{"formula": "Ta2HfCN2", "sg": "P3m1", "xc": "PBEsol", "bulk modulus [GPa]": 321}
{"formula": "CsO", "sg": "Immm", "case": "+2.4% (001) biaxial strain, out-of-plane dimension fixed", "xc": "GLLB-SC", "calculated smallest direct gap [eV]": 4.735}
{"formula": "zinc-blende ZnS", "case": "(001) in-plane biaxial strain of +1.6%", "xc": "Stillinger-Weber (force field)", "energy relative to the unstrained cell [meV/atom]": 2.569, "mean in-plane stress, positive in tension [GPa]": 1.302}
{"formula": "L12 Ni3Ge", "sg": "Pm-3m", "xc": "LDA+SOC", "mean Fermi velocity [10⁵ m/s]": 1.425}